Computed values

compound	space group	case	functional	area fraction of {−121} facets in the Wulff shape [%]
Lu2ZrO5	P-1	face: (-1 2 1)	DFT-r2SCAN	22